Calculated properties

| Compound | Space group | Case | Method | Remark | Result |
|---|---|---|---|---|---|
| Si(111) whose top-layer Si atoms each carry one H | - | etch step (*Si)SiCl3 + Cl(g) → *Si• + SiCl4(g) (Cl• breaking the last Si-Si back bond; once the site has reacted with 2 HCl), 1.15 nm² surface cell | RPBE//r2SCAN+rVV10 | r2SCAN+rVV10 missed its lab check on barriers; a barrierless path may exist; its electronic state is in doubt; semilocal DFT tends to lower or remove radicals' barriers; the path was followed in a higher electronic state | activation energy from the adsorbed state 0.34 eV; Ea,rev (from the adsorbed products) 3.35 eV |
| SiOCl(OH) → SiO(OH) + Cl (gas phase) | - | - | CCSD(T)//ωB97X-D3(BJ) | not checked against measurements | bond dissociation energy at 0 K 4.49 eV |
| Li–Y pair (neutral atoms, isolated) | - | lowest electronic state found, interaction energy divided by the bare nuclear Coulomb repulsion | scalar-relativistic r2SCAN | not checked against measurements | interatomic screening function at 0.35 Å separation 0.156; interatomic screening function at 0.4 Å separation 0.130; interatomic screening function at 0.45 Å separation 0.108; interatomic screening function at 0.5 Å separation 0.0892; interatomic screening function at 0.6 Å separation 0.0630; interatomic screening function at 0.7 Å separation 0.0461 |
| gaseous FeF(CO)4 | - | name: tetracarbonylfluoroiron | B2GP-PLYP-D3(BJ)//ωB97X-D3(BJ) | not checked against measurements; the double hybrid and the other functionals disagree | adiabatic electron affinity Eea 3.54 eV; anion vertical electron detachment energy (VEDE) 4.33 eV |
| single Cu adatom on the Mo(110) surface alloy with 25 at.% Cr in the outermost layer | - | - | RPBE | not checked against measurements; the added element's arrangement is assumed | adatom migration barrier for hopping in the most favorable direction 0.316 eV |
| orthorhombic Pca2_1 ZrO₂ with La and Si on 12.5% and 6.25% of the cation sites and compensating V_O on 3.12% of the O sites | - | zero stress, single Zr₂₆La₄Si₂O₆₂ SQS, single domain, axis 1 ∥ long axis, axis 3 ∥ P (fluorite reference) | PBEsol | not checked against measurements; the polar phase is strongly distorted | elastic constant C11 250 GPa; elastic constant C22 297 GPa; elastic constant C33 283 GPa; elastic constant C23 105 GPa; elastic constant C13 85 GPa; elastic constant C12 107 GPa |
| gaseous Al(MeCp)Cl2 | - | 10 Pa partial pressure, N₂ buffer gas at 100 Pa | unimolecular rate theory on PBE0-D3(BJ) | the same calculation in ωB97M-V missed its lab check on main-group rates | log10 of an upper bound on the total one-step unimolecular decomposition rate in s⁻¹ at 100 °C -16.7; log10 of an upper bound on the total one-step unimolecular decomposition rate in s⁻¹ at 200 °C -10.4; log10 of an upper bound on the total one-step unimolecular decomposition rate in s⁻¹ at 300 °C -6.3; log10 of an upper bound on the total one-step unimolecular decomposition rate in s⁻¹ at 400 °C -3.4; minimum possible temperature for the overall single-step unimolecular decomposition rate to reach 0.01 s⁻¹ 460 °C |
| bcc Mo(110) / Lu-terminated C15 Al2Lu(111) junction | - | stacking listed from the bottom, 14:4 coincidence supercell, up to 2.9% strain, close-packed rows aligned | PBEsol + Landauer transport | the same calculation in r2SCAN missed its lab check on sharp joins of pure metals; an idealized interface | RA product 2.08 fΩ m²; mean electron reflectivity seen from the lower Mo 75.3 %; mean electron reflection probability, upper Al₂Lu side 46.9 %; conductance per area from the Landauer formula 0.2936 ×10¹⁵ S/m² |
| tetragonal lead titanate | P4mm | interstitial Co atom | HSE06 | a lower state may be missing; this method missed its lab check on levels | full width at half maximum of the emission band at room temperature for hole capture at charge +1 0.50 eV |
| methylated amorphous SiO₂ with 2.8 × 10¹⁴ Si-CH₃/cm² and 1.4 × 10¹⁴ OH/cm² (SiOCH model) | - | reaction O-H* + SiCl4 → O-SiCl3* + HCl, 1.45 nm² supercell | HSE06-D3(BJ)//r2SCAN+rVV10 | not checked against measurements; one patch of a glass that a learned potential made; the slab may have a lower form | E(adsorbed products) − E(separated reactants) -0.88 eV; ΔEr for non-interacting reactants going to non-interacting products -0.60 eV; gaseous product desorption energy 0.28 eV |
| Ce-doped polar orthorhombic HfO₂ (Pca2₁) with Ce on 9.38% of cation sites | - | mechanically free, single SQS configuration Hf₂₉Ce₃O₆₄, uniform polarization flip, spacer layers turn polar and polar layers turn into spacers | r2SCAN+rVV10 | not checked against measurements | ΔE(reversed − initial), same dopant site occupancy -0.1 meV per formula unit; Ps = ΔP/2 along the c axis 50.0 μC/cm2 |
| Fe(C₆H₄O₂)(H₂O)₄⁺ (aq) | - | octahedral, sextet, ligand bound by 2 phenolic O; ligand, in any protonation state: catecholate | ωB97M-V/SMD//B3LYP-D4 with no outer waters | a ligand is largely a radical, so the oxidation state is only formal | HOMO energy -7.956 eV; LUMO energy (may be a diffuse state) -1.573 eV; continuum solvation energy -313.6 kJ/mol; electric dipole moment with respect to the center of mass 11.04 D |
| hydroxylated m-HfO₂(1̄11) surface (OH coverage: 2.3 nm⁻² terminal, 2.3 nm⁻² bridging) | - | band of the antisymmetric Hf-O stretch of O bonded to two Hf (mixed with the skeletal bend at Hf bonded to seven O; one mode per cell) at the reacting site before the step (O)2HfCl2* + H2O → (O)2HfCl(OH)* + HCl (earlier: HfCl4 binds at O-H and loses Cl as HCl, then the grafted group loses Cl as HCl to another O-H), cell area 1.3 nm² | PBEsol | - | average length of the stretching bonds 1.916 Å |
| clean (100)-oriented TiN surface | - | reaction [C4H9N]H* + Ru(EtCp)2 → [C4H9N]Ru(EtCp)* + EtCpH (Ru(EtCp)2 = bis(ethylcyclopentadienyl)ruthenium) at a full inhibitor layer of butylamine (bound by BuNH2 → C4H10N* + ½ H2; 5.6 per nm²), 1.78 nm² supercell | r2SCAN+rVV10 | not checked against measurements; a structure isn't fully relaxed; from a constrained structure, not a true saddle; its electronic state is in doubt | activation barrier from the adsorbed state 7.30 eV |
| Gd(Hf) substitutional point defect at the 180° domain wall with (100) wall plane in FE orthorhombic Pca2_1 HfO₂ | - | with the tetragonal pattern reversed and the polar layers in register, charge -1, defect at (0, 0, 0) of the non-polar parent's cell, one defect per 51 Å² of wall | PBEsol on r2SCAN+rVV10 geometries | not checked against measurements; uncorrected for its images' field, which can attract the wall | Eb to the domain wall (positive if attractive) 0.191 eV; abs(ΔE) between the two domains 0.003 eV |
| SiHMe3 adsorbed on bare NiSi(010), in the setting Pnma, whose b is the shortest axis | - | non-dissociative adsorption, θ = 0.89 nm⁻² | r2SCAN+rVV10 | the thin slab distorts; the surface is metastable, as it has a lower form | surface preparation energy (distortion to the adsorption geometry) 0.09 eV; deformation energy of the adsorbate 0.12 eV; interaction energy of adsorbate and substrate frozen in their adsorbed geometries -1.10 eV; ΔEc,nl on adsorption (nonlocal dispersion term) -0.36 eV |